Crystal  System  Method  Remark  Stress-form piezoelectric constant (e31) [C/m2]  Stress-form piezoelectric constant (e32) [C/m2]  Stress-form piezoelectric constant (e15) [C/m2]  Stress-form piezoelectric constant (e24) [C/m2]
polar orthorhombic (Pca21) HfO2 with Ga on 9.38% of the cation sites and V on 9.38% of the cation sites  stress-free, one quasi-random Hf26Ga3V3O64 cell, single domain, axis 1 the long one and 3 along the polarization as counted from fluorite  DFT-PBEsol  not checked against measurements  -3.07  -1.92  -0.62  0.64